Crystal & System & Functional & Valence band maximum below the vacuum level [eV] \\
\hline
GeSc$_{2}$Te$_{4}$ & nanosheet, uniaxially strained by +0.8% along a shortest lattice vector & DFT (PBEsol) & 5.31 \\